Simulation summary

With DFT-PBEsol, we obtain for orthorhombic ordered Mg0.25Cd0.75Te0.5Se0.5 (space group Cmm2) a bulk modulus B_0 of 44 GPa.